Calculated properties

## Ba2HgSbBi (space group Cmc21), Se substituting for Sb, 1 in 6
r2SCAN meta-GGA results
remark: doubtful
substitution energy: -1.62 eV